Computed values

compound; space group; functional; average DOS within approximately ±0.4 eV of the Fermi level [states/eV per atom]
Y6Ge3Se2Te; C2/m; DFT (LDA); 0.261